First-principles data

B2 NiAl (Pm-3m), Mn on Al's site by PBEsol (remark: not checked against measurements) => one third of the trace of the isotropic elastic dipole tensor, Tr(P)/3 (positive if the defect expands the lattice) -0.2 eV